Q: What does DFT-r2SCAN give for HfTiO4 (space group P-4m2)?
A: The calculated lowest direct band-gap energy E_dir is 2.756 eV.

Task: estimate the DFT-r2SCAN result for Cd₄TeSeS₂ (space group Cm, No. 8).
Answer: volume per atom 28.6 Å³ per atom

Task: estimate the PET-OMat-S (machine-learned potential) result for GeSiP₂ (space group Cm, No. 8) ((010) in-plane biaxial strain of +4.5%).
Answer: volume per atom 18.4 Å³ per atom

Q: What does PET-OMat-S (machine-learned potential) give for Ga3AlAs4 (space group P-4m2) (-1% biaxial strain in the (001) plane)?
A: The lowest zone-center optical phonon frequency (negative if imaginary) is 63.99 cm^-1.

Q: What does DFT-r2SCAN give for GdGaAl₂O₆ (space group Cm, No. 8) (lattice fixed to that of InGaAl₂O₆)?
A: The total magnetic moment per atom is 0.70 μ_B/atom.

Q: What does DFT-PBE give for Hf₃Ti₂N₅ (space group R3̄m, No. 166) ((0001) in-plane biaxial strain of -2.25%)?
A: The calculated Eg is 0.00 eV.

Task: estimate the DFT-PBE result for Ga₆Se₇ (space group P2₁/m, No. 11).
Answer: directionally averaged hole effective mass (harmonic mean) 0.669 mₑ

Q: What does DFT-PBE give for TaW₅N₆ (space group Cm, No. 8)?
A: The DOS within ~0.4 eV of EF is 0.476 states/eV per atom.

Q: What does DFT-PBE give for Zn4Se3Te (space group Cm) (+3% uniaxial strain along [010], other dimensions held)?
A: The mean nearest-neighbor separation is 2.518 angstrom, the shortest bond length from Te to its first coordination sphere is 2.650 angstrom and the first-shell Te bond distance (max.) is 2.666 angstrom.

Task: estimate the DFT-PBE result for yttrium sesquichloride (space group C2/m, No. 12) ((001) in-plane biaxial strain of +2.4%).
Answer: volume per atom 28.1 Å³ per atom

Q: What does LAK give for ThZn2 (space group P6/mmm) (+1.2% shear strain between [1-100] and [11-20])?
A: The DOS within ~0.2 eV of EF is 1.019 states/eV per atom.

Q: What does PBE+D3(BJ) give for Sb₄SSeTe₄ (space group C2/m, No. 12) (at 4 GPa)?
A: The length of lattice vector a is 18.86 angstrom, the unit-cell parameter b is 4.072 angstrom, the lattice constant c is 7.046 angstrom, the mass per unit volume is 6.855 g/cm^3, the mean nearest-neighbor separation is 2.895 angstrom and the mean Sb-site bond distance (CN = 6) is 2.911 angstrom.

Q: What does PET-OMat-S (machine-learned potential) give for SiSn (space group P6₃/mmc, No. 194)?
A: The volume per atom is 23.3 Å³ per atom.

Task: estimate the PET-OMat-S (machine-learned potential) result for Ni2InSb (space group Pmma) (+2% uniaxial strain along [001]).
Answer: volume per atom 17.6 Å³ per atom

Q: What does PBE+D3(BJ) give for HfSnSe4 (space group P-3m1)?
A: The volume per atom is 25.1 Å³ per atom.

Task: estimate the DFT-r2SCAN result for Hf₂Zr₃O₁₀ (space group R3̄m, No. 166) (at 10 GPa).
Answer: calculated lowest direct band-gap energy E_dir 4.304 eV

Q: What does DFT (LDA) give for a sheet of MoSTe (+3% biaxial strain in its plane) (remark: doubtful)?
A: The ionization energy is 4.39 eV.

Task: estimate the DFT-PBEsol result for TaNbCN (space group P6̄m2, No. 187) ((0001) in-plane biaxial strain of +1%).
Answer: volume per atom 11.1 Å³ per atom

Task: estimate the PBE0 result for barium titanate (space group Amm2, No. 38).
Answer: calculated lowest direct band-gap energy E_dir 4.664 eV
In the lab, BaTiO3 (P4mm) shows a smallest direct gap of 3.05 eV (298 K, optical absorption).

Task: estimate the DFT-PBEsol result for AgIn (space group P3m1, No. 156) ((0001) in-plane biaxial strain of +2.4%).
Answer: volume per atom 20.7 Å³ per atom

Task: estimate the DFT-PBE result for BaCaSn2O6 (space group P4/mmm) (remark: without LO-TO splitting).
Answer: highest phonon wavenumber at q = 0 (without LO–TO splitting) 741 cm^-1

Q: What does PET-MAD-S 1.6 (machine-learned potential) give for InAlAsSb (space group Pmm2, No. 25)?
A: The lowest zone-center optical phonon frequency (negative if imaginary) is 59.32 cm^-1.

Task: estimate the MACE-MPA-0 (machine-learned potential) result for SnPbZr₂O₆ (space group Pmm2, No. 25).
Answer: volume per atom 15.2 Å³ per atom

Q: What does SevenNet-0 (machine-learned potential) give for Y₂HfGeO₇ (space group Cm, No. 8) (uniaxial [010] strain of +1.6%)?
A: The strain energy is 0.728 meV/atom and the σ_uniaxial (tensile > 0) is 0.962 GPa.